Relaxed structures from a DFT study of the aqueous cleavage of the Si-O bond of SiF-O at a corner of the cube Si8O12, whose other corners bear H (a cluster model of SiO2) by H3PO4; 3 further explicit waters

They can include metastable forms and fragments. Learned potentials proposed many of the starting structures.

The reactants' complex (1 F, 16 H, 19 O, 1 P and 8 Si atoms, singlet), relaxed in B3LYP-D4 in a continuum of water:
45
pbc="F F F"
F 1.775 2.287 -0.318
Si 0.478 1.611 0.31
O -0.594 1.357 -0.862
Si -1.913 0.578 -1.429
O -3.228 1.295 -0.777
Si -3.899 1.852 0.604
O -4.326 0.579 1.53
Si -3.901 -0.808 2.276
O -3.162 -1.79 1.204
Si -1.884 -2.091 0.233
O -1.859 -0.978 -0.958
O -0.517 -1.968 1.111
Si 0.527 -1.05 1.958
O -0.217 -0.52 3.312
Si -1.485 0.249 3.989
O -2.865 -0.458 3.486
O -1.482 1.81 3.511
Si -1.464 2.922 2.321
O -2.801 2.751 1.407
O -0.147 2.658 1.379
O 0.927 0.26 1.063
O 3.089 -2.102 -2.915
P 1.836 -2.003 -1.948
O 0.792 -2.958 -2.376
O 2.316 -2.286 -0.482
O 1.427 -0.489 -1.911
O 0.879 0.762 -4.127
O 4.866 -0.183 -2.323
O 4.095 -0.586 0.319
H -1.963 0.667 -2.884
H -5.075 2.659 0.291
H -5.089 -1.465 2.813
H -1.997 -3.431 -0.334
H 1.718 -1.803 2.324
H -1.391 0.178 5.445
H -1.398 4.266 2.884
H 3.789 -1.407 -2.752
H 1.209 -0.047 -2.793
H 3.009 -1.63 -0.122
H 1.437 0.472 -4.867
H -0.032 0.604 -4.425
H 4.625 0.674 -2.711
H 5.796 -0.322 -2.566
H 4.455 -0.316 -0.557
H 3.644 0.199 0.666

The products' complex (1 F, 16 H, 19 O, 1 P and 8 Si atoms, singlet), relaxed in B3LYP-D4 in a continuum of water:
45
pbc="F F F"
F 0.001 2.685 2.851
Si 0.184 1.842 1.508
O -1.262 1.375 0.987
Si -2.661 0.6 1.356
O -2.349 -0.439 2.571
Si -1.557 -1.731 3.176
O -1.985 -3.06 2.335
Si -1.997 -3.702 0.832
O -3.039 -2.853 -0.09
Si -3.367 -1.493 -0.93
O -3.153 -0.199 0.038
O -2.345 -1.383 -2.191
Si -0.809 -1.133 -2.69
O 0.235 -1.835 -1.653
Si 0.756 -2.757 -0.426
O -0.498 -3.583 0.204
O 1.405 -1.792 0.721
Si 1.331 -0.991 2.135
O 0.047 -1.488 3
O 1.157 0.605 1.812
O -0.513 0.468 -2.733
O 1.561 1.453 -1.488
P 1.517 2.859 -0.989
O 0.662 3.835 -1.84
O 2.888 3.56 -0.86
O 0.87 2.881 0.466
O 3.692 -0.159 -0.863
O 4.68 2.127 0.191
O -1.675 2.909 -2.296
H -3.672 1.568 1.772
H -1.887 -1.907 4.587
H -2.411 -5.1 0.898
H -4.744 -1.537 -1.414
H -0.674 -1.734 -4.02
H 1.779 -3.693 -0.892
H 2.563 -1.19 2.891
H -1.456 1.96 -2.46
H -0.304 3.509 -2.026
H 3.642 2.992 -0.404
H 2.866 0.32 -1.107
H 0.307 0.818 -2.277
H 4.406 1.211 -0.087
H 4.615 2.139 1.159
H -2.207 2.914 -1.484
H 3.403 -0.87 -0.27

An intermediate (1 F, 16 H, 19 O, 1 P and 8 Si atoms, singlet), relaxed in B3LYP-D4 in a continuum of water:
45
pbc="F F F"
F 1.793 2.448 -1.37
Si 0.875 1.378 -0.529
O -0.739 1.239 -0.82
Si -2.096 0.376 -0.722
O -3.096 1.107 0.343
Si -3.082 2.015 1.704
O -3.04 1.012 2.994
Si -2.351 -0.319 3.636
O -2.156 -1.426 2.452
Si -1.311 -1.976 1.174
O -1.755 -1.138 -0.168
O 0.276 -1.763 1.437
Si 1.595 -0.811 1.597
O 1.472 -0.02 3.022
Si 0.524 0.858 4.019
O -0.889 0.068 4.246
O 0.218 2.307 3.346
Si -0.143 3.109 1.956
O -1.761 2.961 1.713
O 0.701 2.507 0.737
O 1.655 0.235 0.366
O 1.755 -1.161 -3.99
P 1.902 -0.949 -2.453
O 1.126 0.285 -2.056
O 1.439 -2.236 -1.702
O 3.415 -0.871 -2.139
O -0.671 -1.538 -4.699
O -1.022 -2.888 -2.316
O 4.374 1.493 -2.092
H -2.761 0.251 -2.017
H -4.292 2.833 1.762
H -3.202 -0.862 4.691
H -1.599 -3.391 0.954
H 2.8 -1.636 1.612
H 1.194 1.031 5.306
H 0.156 4.528 2.16
H 0.785 -1.266 -4.328
H 3.835 0.071 -2.122
H 0.5 -2.55 -1.917
H -1.19 -0.718 -4.72
H -0.977 -2.023 -3.897
H -1.564 -2.417 -1.654
H -1.305 -3.816 -2.291
H 3.602 2.042 -1.857
H 5.009 1.62 -1.368
